| compound | symmetry | case | method | remark | net magnetic moment μ [μB/atom] | experiment |
|---|---|---|---|---|---|---|
| FeMnO₃ | P2₁/m | at a pressure of 4 GPa | MGGAC | - | 1.4 | - |
| KIrF₆ | R-3m | - | LDA | - | 0.2 | - |
| Na3CrO4 | I-42m | - | TM | - | 0.1 | - |
| LaCoPtSi₂ | P4/nmm | constrained to the LaIrPtSi₂ lattice | vdW-DF2 | - | 0.1 | - |
| D022 Mn₃Ga | - | at a pressure of 4 GPa | r2SCAN | - | 1.5 | Mn3Ga (D022, I4/mmm) at ambient pressure: saturation moment per atom = 0.26 μB |
| TiCoNiAl | F-43m | - | optB86b-vdW | doubtful | 0.2 | - |
| bcc Fe | - | (110) biaxial strain, ε = +2% | LDA (VWN) | - | 2.1 | unstrained Fe (bcc, Im-3m): saturation moment per atom = 2.2 μB |
| EuMgSb | I4/mmm | - | HSE06 | - | 2.4 | - |